Simulation summary

Within r2SCAN meta-GGA, 2H delafossite CuGaO₂ is found to have a nearest neighbours (Cu–O) of 1.85 Å and a nearest neighbours (Ga–O) of 1.99 Å.
SrSnO3 (R-3c) was studied in r2SCAN meta-GGA, where its nearest neighbours (Sn–O) equals 2.05 Å and its nearest neighbours (Sr–O) equals 2.52 Å.
Sr₂Hf₇O₁₆ (R-3) was studied in r2SCAN meta-GGA, where its nearest neighbours (Hf–O) equals 2.03 Å and its nearest neighbours (Sr–O) equals 2.56 Å.
Within r2SCAN+U, MgNiF₆ (R-3) is found to have a nearest neighbours (Ni–F) of 1.77 Å and a nearest neighbours (Mg–F) of 1.99 Å.
rock-salt AgCl (Fm-3m) was studied in r2SCAN meta-GGA, where its nearest neighbours (Ag–Cl) equals 2.77 Å.
pyrochlore Er₂V₂O₇ was studied in r2SCAN+U, where its nearest neighbours (V–O) equals 1.93 Å and its nearest neighbours (Er–O) equals 2.15 Å.
BaAu₂SnSeS₃ (P1) was studied in r2SCAN+rVV10, where its nearest neighbours (Au–S) equals 2.32 Å, its nearest neighbours (Sn–S) equals 2.43 Å, its nearest neighbours (Au–Se) equals 2.44 Å and its nearest neighbours (Ba–S) equals 3.28 Å.
Al₄CON₂ (I-42m) was studied in r2SCAN meta-GGA, where its nearest neighbours (Al–C) equals 1.90 Å, its nearest neighbours (Al–N) equals 1.90 Å and its nearest neighbours (Al–O) equals 1.96 Å.